Calculated properties

With r2SCAN on HSE06 geometries, we obtain for a vacancy of O next to interstitial H in theta-Al2O3 (space group C2/m) (charge 0, spin 1/2, on the O site with 3 Al at a mean 1.79 Å, about Cs symmetry, nucleus: O with 3 Al at 1.76 to 1.87 Å, 3.07 Å from the atom with the most spin) (remark: this charge is never the stable one; in a test radical the isotropic part was over 25% off the all-electron value) a ¹⁷O isotropic hyperfine coupling constant of -16.2 MHz and a ¹⁷O dipolar hyperfine coupling T (A∥ = a_iso + 2T) of -2.54 MHz.

With PBEsol on HSE06 geometries, we obtain for the S_O–In_Hf center in m-HfO2 (charge 0, spin 1/2, on the O site with 3 Hf at a mean 2.08 Å, about C1 symmetry, nucleus: O with 3 Hf at 2.08 to 2.14 Å, 2.99 Å from the atom with the most spin) (remark: this charge is never the stable one) a ¹⁷O isotropic hyperfine coupling constant of -5.20 MHz, a ¹⁷O dipolar hyperfine coupling T (A∥ = a_iso + 2T) of -4.52 MHz, a ¹⁷O quadrupole coupling constant of 1.56 MHz and a net unpaired spin inside the atomic Voronoi polyhedron of 0.032 electrons.

Calculations on the Sr_Hf–N_O center in HfZrO4 (space group Pc, no. 7) (polar orthorhombic phase, Hf and Zr in alternate (001) planes, charge 0, spin 1/2, on the O site with 2 Hf and 1 Zr at a mean 2.11 Å, about C1 symmetry, nucleus: O with 2 Zr at 2.06 to 2.18 Å and 1 Hf at 2.13 Å, 2.68 Å from the atom with the most spin) with r2SCAN on HSE06 geometries (remark: in a test radical the isotropic part was over 25% off the all-electron value) yield a ¹⁷O isotropic hyperfine coupling constant of -12.5 MHz and a ¹⁷O dipolar hyperfine coupling T (A∥ = a_iso + 2T) of -5.43 MHz.

With r2SCAN on HSE06 geometries, we obtain for the Ti_Zr–Sc_Zr center in m-ZrO2 (charge 0, spin 1/2, about C1 symmetry, nucleus: O with 3 Zr at 2.06 to 2.23 Å, 2.59 Å from the atom with the most spin) (remark: a lower, rearranged state exists; in a test radical the isotropic part was over 25% off the all-electron value) a ¹⁷O isotropic hyperfine coupling constant of -22.6 MHz and a ¹⁷O dipolar hyperfine coupling T (A∥ = a_iso + 2T) of -18.8 MHz.